Calculated properties

| Formula | Space group | Functional | Result |
|---|---|---|---|
| PdPtZn | Cm, monoclinic | r2SCAN meta-GGA | mean net atomic charge of Pd from Bader analysis -0.16 e; mean net atomic charge of Pt from Bader analysis -0.47 e; mean net atomic charge of Zn from Bader analysis 0.63 e |
| PdAlF6 | P-1, triclinic | r2SCAN meta-GGA | mean net atomic charge of Pd from Bader analysis 1.71 e; mean net atomic charge of Al from Bader analysis 2.64 e; mean net atomic charge of F from Bader analysis -0.73 e |
| AgHg3As2Cl3 | C2/c, monoclinic | r2SCAN+rVV10 | mean net atomic charge of Ag from Bader analysis 0.57 e; mean net atomic charge of Hg from Bader analysis 0.41 e; mean net atomic charge of As from Bader analysis 0.04 e; mean net atomic charge of Cl from Bader analysis -0.63 e |
| Li2AgBrCl2 | Cmc21 | r2SCAN meta-GGA | mean net atomic charge of Li from Bader analysis 0.90 e; mean net atomic charge of Ag from Bader analysis 0.55 e; mean net atomic charge of Br from Bader analysis -0.69 e; mean net atomic charge of Cl from Bader analysis -0.83 e |